Compound, System, Method, Remark, Result
freestanding polar orthorhombic (Pmn2_1) HfO2 (110) slab with 5 cation layers, "orientation given for a 3.4 × 5.1 × 3.8 Å bulk cell, each surface carrying 4 adsorbed H2O per 47 Å²", r²SCAN+rVV10, the same calculation in HSE06 missed its lab check; sensitive to the arrangement of H; the k-mesh can miss a band edge, ionization energy from the bulk VBM averaged over both surfaces 5.84 eV
polar o-phase (Pca21) ZrO2 (011) film with 4 layers of metal ions and vacuum on both sides, "c as polar axis, positive polar surface functionalized with OH⁻ and negative one with H⁺, areal density 1 per 38 Å² each", HSE06 on r²SCAN+rVV10 geometries, not checked against measurements; sensitive to the arrangement of H; the k-mesh can miss a band edge, ionization potential E_vac − E_VBM at the positively polarized surface 7.76 eV; IE of the P⁻ face 6.58 eV; electron affinity of the positive polar surface 2.71 eV; EA of the negatively polarized surface 1.54 eV; calculated energy band gap (counting any surface states) 5.05 eV